Computed values

According to r2SCAN meta-GGA, the (010) trizinc diarsenate surface in P2_1/c (a half layer of Zn termination above O) has a position of filled surface states above the valence band edge of 0.19 eV and an isotropic part of the surface stress tensor (positive for tension) of 0.0 N/m.

According to r2SCAN+U, the (01-1) Zr2MoO6 surface in P-1 (O termination above O and Zr2MoO2) has a position of filled surface states above the valence band edge of 0.76 eV and an isotropic part of the surface stress tensor (positive for tension) of 3.2 N/m.

At the r2SCAN meta-GGA level, the (102) YCuOSe surface in P4/nmm (CuO termination above Se) shows a position of filled surface states above the valence band edge of 0.42 eV and an isotropic part of the surface stress tensor (positive for tension) of 1.4 N/m.

At the r2SCAN meta-GGA level, the (11-20) La3CuSiS7 surface in P6_3 (La termination above LaS) shows a position of filled surface states above the valence band edge of 0.56 eV, an energy separation of unfilled surface states below the conduction-band bottom of 0.28 eV and an isotropic part of the surface stress tensor (positive for tension) of 0.3 N/m.

According to r2SCAN meta-GGA, the (11-22) benitoite-type BaSi4O9 surface (O termination above 2 O, SiO, O, O and Si) has a position of filled surface states above the valence band edge of 0.93 eV and an isotropic part of the surface stress tensor (positive for tension) of 2.0 N/m.

According to r2SCAN+rVV10, the (100) double perovskite Cs2LiLuCl6 surface (a half layer of Cs2Cl2 termination above LiLuCl4) has a position of filled surface states above the valence band edge of 0.17 eV and an isotropic part of the surface stress tensor (positive for tension) of 0.5 N/m.

At the r2SCAN+U level, the (100) rutile manganous fluoride surface (F termination above Mn) shows a position of filled surface states above the valence band edge of 0.47 eV and an isotropic part of the surface stress tensor (positive for tension) of 0.4 N/m.

According to r2SCAN meta-GGA, the (10-11) In6IrO12 surface in R-3 (InO2 termination above In) has a position of filled surface states above the valence band edge of 0.11 eV and an isotropic part of the surface stress tensor (positive for tension) of -0.8 N/m.

According to r2SCAN meta-GGA, the (100) CuAlTeO6 surface in P4_2nm (3 O termination above CuAlTe, pattern: 2 of 2 that end so) has a position of filled surface states above the valence band edge of 0.26 eV, an energy separation of unfilled surface states below the conduction-band bottom of 0.17 eV and an isotropic part of the surface stress tensor (positive for tension) of 2.5 N/m.

According to r2SCAN meta-GGA, the (101) surface of Hf3Ni4Sb4 in I-42m (ending in half a plane of Sb over Ni) has a position of filled surface states above the valence band edge of 0.35 eV, an energy separation of unfilled surface states below the conduction-band bottom of 0.26 eV and an isotropic part of the surface stress tensor (positive for tension) of 1.3 N/m.

According to r2SCAN meta-GGA, the (110) surface of TmWO4Cl in P-1 (ending in O over Cl and W) (remark: 4f levels left out) has a position of filled surface states above the valence band edge of 0.14 eV and an isotropic part of the surface stress tensor (positive for tension) of 3.1 N/m.

According to r2SCAN meta-GGA, the (001) surface of potassium hexafluoroniobate(V) in P4_2/mcm (a half layer of K termination above 2 F) has a position of filled surface states above the valence band edge of 0.12 eV and an isotropic part of the surface stress tensor (positive for tension) of -0.3 N/m.